DFT results

[r2SCAN meta-GGA] MnNi3Al4 in Pmmm: plasma frequency = 3.30 eV, rms Fermi velocity = 3.58 ×10⁵ m/s, resistivity times mean free path = 17.1 ×10⁻¹⁶ Ω m², lowest plasma frequency = 2.15 eV, highest plasma frequency = 4.32 eV, resistivity times mean free path along best axis = 10.6 ×10⁻¹⁶ Ω m²
[r2SCAN meta-GGA] Mn(N2H4)(SO4) in Pccn, orthorhombic: quadrupole coupling size (N) = 4.61 MHz, highest NQR line (N) = 4.60 MHz, field gradient Vzz (S) = -0.25 ×10²¹ V/m², field gradient's asymmetry (S) = 0.79, quadrupole coupling size (S) = 0.423 MHz, highest NQR line (S) = 0.232 MHz